CsCu2Br2Cl (Cmcm) | r2SCAN+rVV10 | ΔE_hull: 21 meV per atom | energy of cohesion: 3.23 eV per atom | crystallographic density Dx: 4.70 g/cc
FeRhIr6 (P4/mmm) | DFT (r2SCAN) | cell volume per atom: 13.9 A^3/atom
TlSrMnBr5 (C2/c) | r2SCAN+U+rVV10 shifted to the HSE06 gap | E_onset (direct absorption, α = 1/μm): 4.99 eV | calculated absorption onset relative to the band gap: 0.05 eV | E_onset (direct absorption, α = 10/μm): 5.24 eV | absorption coefficient at 589 nm from direct transitions: 0.00 per μm | maximum theoretical PV efficiency for a 0.5-micrometer-thick absorber (direct absorption only): 0.0 %
Mn2PdO6 (P-31m) | r2SCAN+SOC | magnetocrystalline anisotropy energy per unit volume: 0.81 MJ/m³ | magnetic anisotropy ΔE: 0.24 meV per magnetic atom
V3Cr2Au (P4/mmm) | DFT (r2SCAN) | 3d-projected local density of states at the Fermi level per eV per vanadium atom: 1.01 | 3d-projected local density of states at the Fermi level per eV per chromium atom: 0.36 | 5d-projected local density of states at the Fermi level per eV per gold atom: 0.14
MoRhPd (I4mm) | DFT (r2SCAN) | unscreened Drude plasma energy: 6.46 eV | lowest bare plasma energy over all polarisations: 4.61 eV | lowest plasmon energy: 9.96 eV | negative of the ratio of the real to the imaginary part of the permittivity at 633 nm: 0.36 | solar-weighted absorptance of an optically thick sample: 28 % | T_lum (film thickness 10 nm): 12 %
CaRuO4F (C2/m) | hybrid DFT (HSE06) | calculated VBM–CBM gap: 1.62 eV
Ta2Co3P (P63/mmc) | DFT (r2SCAN) | density of states at the Fermi level: 0.71 per eV per atom
Ag4BiF8 (R-3m) | DFT (r2SCAN) | cell volume per atom: 18.3 A^3/atom
GaSbCl6 (P21/c) | r2SCAN+rVV10 shifted to the HSE06 gap | E_onset (direct absorption, α = 1/μm): 4.86 eV | calculated absorption onset relative to the band gap: 0.09 eV | E_onset (direct absorption, α = 10/μm): 4.96 eV | absorption coefficient at 589 nm from direct transitions: 0.00 per μm | maximum theoretical PV efficiency for a 0.5-micrometer-thick absorber (direct absorption only): 0.0 %
NaAc4AuO8 (Cmmm) | DFT (r2SCAN) | Eg (r2SCAN, no SOC): 2.23 eV
AgZn4Ga3 (C2/m) | DFT (r2SCAN) | Bader volume averaged over Ag sites: 18.7 Å³ | Bader volume averaged over Zn sites: 14.9 Å³ | Bader volume averaged over Ga sites: 16.8 Å³
AgFe2GaTe4 (I-42m) | hybrid DFT (HSE06) | calculated VBM–CBM gap: 1.93 eV
PdCu14Ge (Amm2) | DFT (r2SCAN) | cell volume per atom: 11.9 A^3/atom
RhIr(BO3)2 (R-3) | DFT (r2SCAN) | ΔE_hull: 46 meV per atom | energy of cohesion: 5.88 eV per atom | crystallographic density Dx: 7.52 g/cc | formation energy per atom including spin-orbit coupling: -1.690 eV per atom
Y2Pd5In (I4mm) | DFT (r2SCAN) | 4d-projected local density of states at the Fermi level per eV per yttrium atom: 0.39 | 4d-projected local density of states at the Fermi level per eV per palladium atom: 0.16 | 5s-projected local density of states at the Fermi level per eV per indium atom: 0.21 | 5p-projected local density of states at the Fermi level per eV per indium atom: 0.36